HfTiS4 (space group P-3m1) by r2SCAN+D3(BJ) -> lowest zone-center optical phonon frequency (negative if imaginary) 32.09 cm⁻¹
TaOTe (space group #65) by MACE-MPA-0 (machine-learned potential) -> lowest zone-center optical phonon frequency (negative if imaginary) -116.5 cm⁻¹
IrSb3 (space group Im-3), -0.8% uniaxial strain along [111] by r²SCAN -> lowest zone-center optical phonon frequency (negative if imaginary) 85.41 cm⁻¹
InGaS2 (space group #187) by PBE+D3(BJ) -> lowest zone-center optical phonon frequency (negative if imaginary) 13.35 cm⁻¹
MgZn2O3 (space group #119), under biaxial strain of -1.2% in the (001) plane by GGA-PBEsol -> lowest zone-center optical phonon frequency (negative if imaginary) 114.3 cm⁻¹
LiAgCl2 (space group #166), +1.6% axial strain in the [1-100] direction by optB88-vdW -> lowest zone-center optical phonon frequency (negative if imaginary) 78.26 cm⁻¹
half-Heusler ScAuSn (space group F-43m), -1.5% uniaxial strain along [001] by r²SCAN -> lowest zone-center optical phonon frequency (negative if imaginary) 151.3 cm⁻¹
t-zirconia, -1% axial strain in the [001] direction by CHGNet 0.3.0 (machine-learned potential) -> lowest zone-center optical phonon frequency (negative if imaginary) 45.78 cm⁻¹
InGaN2 (space group #156), under biaxial strain of -0.75% in the (0001) plane by PET-OMAD-S (machine-learned potential) -> lowest zone-center optical phonon frequency (negative if imaginary) 99.81 cm⁻¹
CsAgMoS4 (space group F-43m) by PET-OMat-S (machine-learned potential) -> lowest zone-center optical phonon frequency (negative if imaginary) -73.00 cm⁻¹
ZnPbSe2 (space group #166) by PET-OMAD-S (machine-learned potential) -> lowest zone-center optical phonon frequency (negative if imaginary) 38.36 cm⁻¹
Ga5P4As (space group #44) by SevenNet-l3i5 (machine-learned potential) -> lowest zone-center optical phonon frequency (negative if imaginary) 70.76 cm⁻¹
H2HfWO6 (space group #148) by PET-OMAD-S (machine-learned potential) -> lowest zone-center optical phonon frequency (negative if imaginary) -1401 cm⁻¹
NbP (niobium phosphide) (space group #187) by GGA-PBEsol -> lowest zone-center optical phonon frequency (negative if imaginary) 341.7 cm⁻¹
Y2ScAlO6 (space group #187), under biaxial strain of +1% in the (0001) plane by r²SCAN -> lowest zone-center optical phonon frequency (negative if imaginary) 106.2 cm⁻¹
NiAs-type NiTe (space group P63/mmc) by DFT-LDA -> lowest zone-center optical phonon frequency (negative if imaginary) 107.0 cm⁻¹
W3Ni2Al4 (space group #21) by EAM (force field) -> lowest zone-center optical phonon frequency (negative if imaginary) 37.55 cm⁻¹
SnSi3C4 (space group #215) by GGA-PBE -> lowest zone-center optical phonon frequency (negative if imaginary) 217.3 cm⁻¹
2H-tungsten diselenide (space group #194), -1.2% axial strain in the [0001] direction by PBE+D3(BJ) -> lowest zone-center optical phonon frequency (negative if imaginary) 28.88 cm⁻¹, orientationally averaged electronic relative permittivity ε_r,∞ 13.37
L12 PdAu3 (space group Pm-3m), +1.5% uniaxial strain along [001] by GGA-PBEsol -> lowest zone-center optical phonon frequency (negative if imaginary) 93.68 cm⁻¹
TiCu (space group #187), under biaxial strain of -2.4% in the (0001) plane by MACE-MPA-0 (machine-learned potential) -> lowest zone-center optical phonon frequency (negative if imaginary) 110.8 cm⁻¹
InTe (indium monotelluride) (space group #194) by DFT-LDA -> lowest zone-center optical phonon frequency (negative if imaginary) 18.50 cm⁻¹
IrCuAl3 (space group #156) by PET-OMat-S (machine-learned potential) -> lowest zone-center optical phonon frequency (negative if imaginary) 130.2 cm⁻¹
Ga2CS (space group #160) by AM05 -> lowest zone-center optical phonon frequency (negative if imaginary) 98.37 cm⁻¹
BaAg2Se2 (space group #139), biaxially strained by +2% in the (001) plane, cell otherwise fixed by GGA-PBE -> lowest zone-center optical phonon frequency (negative if imaginary) 40.26 cm⁻¹
AlGa2N3 (space group #164) by GGA-PBE -> lowest zone-center optical phonon frequency (negative if imaginary) 133.3 cm⁻¹
Ti4CN3 (space group #221), under an applied pressure of 10 GPa by r²SCAN -> lowest zone-center optical phonon frequency (negative if imaginary) 288.6 cm⁻¹
CoCuGaSb (space group Pmc21) by SevenNet-l3i5 (machine-learned potential) -> lowest zone-center optical phonon frequency (negative if imaginary) 69.25 cm⁻¹
BaSc2ZrO6 (space group #123) by PET-OMat-S (machine-learned potential) -> lowest zone-center optical phonon frequency (negative if imaginary) -282.6 cm⁻¹
WMo3O12 (space group #6) by rVV10 -> lowest zone-center optical phonon frequency (negative if imaginary) 45.82 cm⁻¹
Al4PN3 (space group P-43m) by PET-OMat-S (machine-learned potential) -> lowest zone-center optical phonon frequency (negative if imaginary) 231.3 cm⁻¹
3R-tungsten disulfide by PET-OMAD-S+D3(BJ) (machine-learned potential) -> lowest zone-center optical phonon frequency (negative if imaginary) 290.6 cm⁻¹